DFT results

mBEEF predicts that β-copper(I) gallium oxide (under uniaxial strain of -2.4% in the [001] direction) has a median optical transition energy of 4.803 eV. r²SCAN+D3(BJ) gives ordered WReS3.5Te0.5 (Pm) a formation enthalpy of -0.60 eV/atom. GW (G0W0@r²SCAN) predicts that Cd3Hg2Se5 (Imm2) has a calculated band gap Eg of 0.54 eV. PBEsol gives Pb3ZnSSe3 (Cm) a compression modulus of 31 GPa. rSCAN predicts that a 2D form of SnMoTe4 has a density of states within about 0.2 eV of the Fermi energy of 0.642 states/eV per atom. PET-OMat-S (machine-learned potential) gives CsNa2P (Pmmn) (remark: without LO-TO splitting) a maximum zone-center phonon frequency (no LO-TO splitting) of 215 1/cm. LAK gives alpha-CTa2 (P-3m1) a density of states within about 0.2 eV of the Fermi energy of 0.213 states/eV per atom and a ⟨vF⟩ of 5.598 10⁵ m/s. EAM (force field) gives TiTaPt2AlCu3 (Pmm2) (under biaxial strain of -2% in the (001) plane) (remark: doubtful: it relaxed to a cell whose proportions differ from the given one's by over 8%) a strain energy per atom of 5.231 meV atom⁻¹ and an average of the two in-plane principal stresses (tension taken as positive) of -3.119 GPa. HSE06 gives LaCoPtSi2 (P4/nmm) (alternating spin-up and spin-down (100) planes) a density of states within about 0.2 eV of the Fermi energy of 0.364 states/eV per atom and a highest spin magnetic moment among all atomic sites of 1.667 Bohr magnetons. r²SCAN+D3(BJ) gives C2H2Cl4 (P21/c) (at 0.5 GPa) a V/N of 17.0 A^3/atom. r2SCAN predicts that ordered Sc0.75In0.25N (C2/c) (under biaxial strain of +3% in the (001) plane) has a V/N of 12.3 A^3/atom. HSE06 predicts that Ag2ZnSiSe2Te2 (C2) (-1% uniaxial strain along [100]) has a calculated direct gap Eg,dir of 1.222 eV.